| compound | system | functional | remark | infrared intensity (per cell, field normal to the surface) [km/mol] |
|---|---|---|---|---|
| (101) surface of α-cristobalite SiO2 with 4.9 Q³ silanols/nm² | band of the skeletal bend at C bonded to O and Ru (mixed with the skeletal bend at Ru bonded to two C and three O; the higher in wavenumber of 2 such; 2 modes per cell) at the reacting site after the step O-Ru(C5H5)(CO)2* + H2O → O-Ru(OH)(CO)2* + CpH (earlier: RuCpEt(CO)2 binds at O-H and loses Et as C2H6), 1.6 nm² surface cell | rev-vdW-DF2 | not checked against measurements; the product may have lower forms | 1.0 |